First-principles data

the gas-phase dissociation CuCl(OH)⁻ → CuCl + OH⁻ was studied in ωB97M-V//ωB97X-D3(BJ) (remark: not checked against measurements; the double hybrid and the other functionals disagree), where its fragmentation energy at 0 K equals 4.09 eV.
the gas-phase dissociation SnF4(NHMe2)⁺ (in loosely held pieces) → SnF4 + HNMe2⁺ was studied in ωB97M-V//ωB97X-D3(BJ) (remark: not checked against measurements), where its fragmentation energy at 0 K equals 0.36 eV.
Within ωB97M-V//ωB97X-D3(BJ), removal of a neutral OH fragment from GeCl(OH)⁺ in vacuum to leave GeCl⁺ (remark: not checked against measurements) is found to have a fragmentation energy at 0 K of 1.75 eV.
the gas-phase dissociation SiMe2Br2⁺ → SiMeBr2⁺ + CH3 was studied in ωB97M-V//ωB97X-D3(BJ) (remark: not checked against measurements), where its fragmentation energy at 0 K equals 1.30 eV.
the gas-phase dissociation SeEtF⁺ → SeF + C2H5⁺ was studied in ωB97M-V//ωB97X-D3(BJ) (remark: not checked against measurements), where its fragmentation energy at 0 K equals 1.85 eV.
Within ωB97M-V//ωB97X-D3(BJ), the gas-phase dissociation Sn(NHMe)(NEtMe)⁺ → Sn(NHMe) + NEtMe⁺ (rearranged) (remark: not checked against measurements) is found to have a fragmentation energy at 0 K of 0.64 eV.
the reaction Hf(O)H<sub>2</sub>⁺(g, rearranged) → Hf(O)H(g) + H⁺(g) was studied in ωB97M-V//ωB97X-D3(BJ) (remark: not checked against measurements), where its fragmentation energy at 0 K equals 9.19 eV.
gas-phase elimination of an atomic bromine anion from SbF<sub>2</sub>Br⁻ to leave SbF<sub>2</sub> was studied in ωB97M-V//ωB97X-D3(BJ) (remark: not checked against measurements), where its fragmentation energy at 0 K equals 1.27 eV.
the reaction ZrI⁺(g) → Zr(g) + I⁺(g) was studied in ωB97M-V//ωB97X-D3(BJ) (remark: not checked against measurements; includes a large, rough spin-orbit shift; an atom's spin-orbit lowering may be too small), where its fragmentation energy at 0 K equals 6.98 eV.
Within ωB97M-V//ωB97X-D3(BJ), gas-phase elimination of an atomic bromine anion from WClBr<sub>2</sub>⁻ to leave WClBr (remark: not checked against measurements; a ground state's spin is unsure) is found to have a fragmentation energy at 0 K of 2.54 eV.
the unimolecular decomposition of isolated Rh(OAc)⁻ to OAc⁻ and atomic Rh was studied in ωB97M-V//ωB97X-D3(BJ) (remark: not checked against measurements; a ground state's spin is unsure; an atom's spin-orbit lowering may be too small), where its fragmentation energy at 0 K equals 1.42 eV.
the gas-phase dissociation CF3C≡CF⁻ → CF3⁻ + C2F (parent molecule: tetrafluoropropyne) was studied in ωB97M-V//ωB97X-D3(BJ) (remark: not checked against measurements), where its fragmentation energy at 0 K equals 4.32 eV.